With PBEsol on HSE06 geometries, we obtain for the Cd_Ga defect in β-Ga2O3 (charge +1, spin 1, on the Ga site with 6 O at a mean 2.00 Å, about Cs symmetry, nucleus: Ga with 4 O at 1.82 to 1.89 Å, 3.33 Å from the atom with the most spin) (remark: the isotropic part lacks core polarization) an A_iso(⁶⁹Ga) of -11.9 MHz and a ⁶⁹Ga anisotropic hyperfine parameter b (A∥ = a + 2b) of 0.51 MHz.
With HSE06 hybrid DFT, we obtain for Nb on Hf's site next to Zr on Hf's site in monoclinic HfO2 [P21/c] (charge 0, spin 1/2, about C1 symmetry, nucleus: Nb with 7 O at 2.00 to 2.26 Å, part of the defect and with the most spin) (remark: transition-metal guests' couplings missed their lab check; much of the isotropic part may be the PAW potential's error; the PAW potential put a test molecule's isotropic part far off; the orbital term is left out, and may be large) an isotropic part of the ⁹³Nb hyperfine tensor of -250 MHz.
With HSE06 hybrid DFT, we obtain for the C_Si-Sb_Si complex in Si (spin magnetic moments of 0 and 1 μB in charge states +1 and 0, respectively) (remark: the pair isn't bound at some charges) a mass-weighted structural difference ΔQ = (Σ m_i ΔR_i²)^½ between charge states +1 and 0 of 2.04 amu^½ Å and a peak atomic displacement for the +1/0 charge-state pair of 0.32 Å.
Calculations on the elementary step CHNC(CH3)NC* → CH3C(N)NC* + CH* on RuAl(110) with mixed Al/Ru termination with r²SCAN+rVV10//rev-vdW-DF2 (remark: not checked against measurements; the slab's lower magnetic state isn't used) yield a reaction energy relative to isolated adsorbed species, without coadsorbate interactions of -0.35 eV.
With r2SCAN meta-GGA, we obtain for the N_Se-V_Se complex in ZnSe (charge +1, Cs symmetry, local vibrational mode: the 4th highest of 4, mostly of atoms other than the defect's N) (remark: the structure may be metastable in r2SCAN) a harmonic wavenumber of 267 cm^-1.
With LAK ΔSCF on r²SCAN geometries, we obtain for a metal with a share of the trapped electrons at an O vacancy holding one H (charge -1; with two electrons trapped on metals) in amorphous In-Ga-Zn oxide (In:Ga:Zn = 1:1:2) (remark: not checked against measurements; a learned potential made the glass; without the cell's charged background, about 0.2 eV higher per unit of positive charge; some sites may ionize in a larger cell; some sites include a lasting rearrangement of the glass; most sites are probably less stable than at charge +1) a Ga 2p core-level shift (CLS) averaged over 12 Ga sites and referenced to the mean Ga binding energy in the defect-free film of -0.64 eV, a ΔE_B(Ga 2p) relative to the Ga average in the defect-free film (minimum of 12 Ga sites) of -1.07 eV, a Ga 2p core-level shift (CLS) from the mean Ga 2p BE of the defect-free film, maximum across the 12 sites that are Ga of -0.15 eV, an In 3d core-level shift (CLS) averaged over 23 In sites and referenced to the mean In binding energy in the defect-free film of -0.38 eV, a ΔE_B(In 3d) relative to the In average in the defect-free film (minimum of 23 In sites) of -0.83 eV and an In 3d core-level shift (CLS) from the mean In 3d BE of the defect-free film, maximum across the 23 sites that are In of 0.10 eV.
Calculations on CH3N(CH3)CH2CHN(CH3)CH3(a) → CH3N(CH3)CHCH2(a) + N(CH3)2(a) at the Al-terminated NiAl(100) surface with r²SCAN+rVV10//rev-vdW-DF2 (remark: the same calculation in rev-vdW-DF2 missed its lab check) yield an E_a from the adsorbed reactant of 0.86 eV.
With r²SCAN+rVV10, we obtain for a surface Si atom (bonded to Si and 2 Ge, and to C of the adsorbate; 2.0 Å below the adsorbate-free surface's top heavy atom) beside reacted AlMe3 (split into C2H6AlCl (with Cl from the slab, on Cl) and CH3 (on Si)) on chlorine-passivated Si0.5Ge0.5(100)-2×1 surface (one Cl on each dimer atom) (surface coverage 0.82 nm⁻²) (remark: one random arrangement of the alloy; other products may be lower) a bonded Si–Si distance of 2.36 Å, a min. Si-Ge bond distance of 2.40 Å, a longest Si–Ge bond of 2.46 Å and a r(Si_surf–C_ads) of 1.86 Å.
With r²SCAN+rVV10, we obtain for SnSSe/ZrSe2 heterobilayer (top/bottom) in AbC/BaC stacking, upper layer S-Sn-Se bottom to top (bottom-up stacking notation, uppercase anions, strained into a commensurate 1×1 cell) (remark: not checked against measurements) a theoretical band gap of 0.5 eV.
With r²SCAN + T-matrix and Boltzmann transport, we obtain for the As_Zn defect in ZnInGaO4 [R3m] (modeled as ordered, q = +1 defects at 1E20/cm³, no phonon scattering by electrons or holes) (remark: this method missed its lab check on dopants that give free carriers; the defect's scattering is probably a little low; the real, disordered material conducts heat much less well) an average inverse relaxation time for phonon-defect scattering at 0.5 THz of 0.056 ns⁻¹ and an average inverse relaxation time for phonon-defect scattering at 1 THz of 1.2 ns⁻¹.
With RPBE//r²SCAN+rVV10, we obtain for the removal of one surface atom as GaCl3(g) on GaAs (110) surface, bare before adsorption, with 11.8 × 10¹⁴ Cl atoms/cm² adsorbed (simulation cell with a 1.35 nm² cross-section parallel to the surface) (remark: not checked against measurements; a rebuilt layer, which a real surface needn't reach; an upper bound) an energy cost of removal at the easiest site found, with any ligands abstracted from the surface of -0.02 eV.
Calculations on an O atom (of a hydroxyl; neighbours Ga at 1.88 Å (which has 4 O), Zn at 1.98 Å (4 O); H at 1.037 Å; 1.04 Å from the defect) at interstitial H (charge +1; as a hydroxyl; nearest metals Ga at 2.3 Å, Zn at 2.4 Å, Ga at 2.4 Å, Ga at 2.6 Å and Zn at 2.7 Å) in amorphous ternary oxide containing gallium and zinc in a mole ratio of 1 to 2 (broadened by 1 eV, energy scale aligned to the experimental peak of ZnO) with LAK with a full core hole on r²SCAN geometries (remark: not checked against measurements; a learned potential made the glass) yield an absolute height of the 1st of 3 peaks in the oxygen K-edge absorption spectrum of 0.99 Mb, an absolute height of the 2nd of 3 peaks in the oxygen K-edge absorption spectrum of 1.32 Mb and a σ_peak (O K-edge XAS, peak 3 of 3) of 0.39 Mb.
Calculations on an N atom (in NH2; bonded to 2 H, and to 2 W of the surface; one of 2 alike) of the adsorbed product of the step N2H4 → NH2* + NH2* (N2H4 dissociates at its N-N bond) on bare W(110) (coverage 0.88 per nm²) with PBEsol ΔSCF on r²SCAN+rVV10 geometries (remark: its lab check passed, but had no case like this; the product may have lower forms) yield a N 1s core-level binding energy relative to E_F (calibrated against one experimental peak) of 398.39 eV.
With PBEsol ΔSCF on r²SCAN+rVV10 geometries, we obtain for a Cl atom (bonded to Si of the surface) of reacted SiCl4 (split into Cl3Si (on C and Si) and Cl (on Si)) on bare 4H-SiC(11-20) (surface coverage 0.93 nm⁻²) (remark: its lab check passed, but had no case like this; other products may be lower) an E_B(Cl 2p3/2) (adsorbate-free surface E_vac = 0, calibrated to one experimental line) of 204.24 eV.
Calculations on a single Cu adatom at an A step (with a square microfacet) of Hf(0001) with DFT (PBEsol) (remark: the same calculation in r2SCAN+rVV10 missed its lab check on metal adatoms) yield an adsorption energy at the step foot, relative to the free atom (negative = bound) of -4.452 eV.
With r2SCAN meta-GGA, we obtain for amorphous SiOₓ (x = 1.5) containing one interstitial Rh atom (charge state -1, averaged over the lowest-energy site in each cell) (remark: this method missed its lab check; the glass is a bond-switching model) a shortest interatomic distance from Rh of 2.23 Å.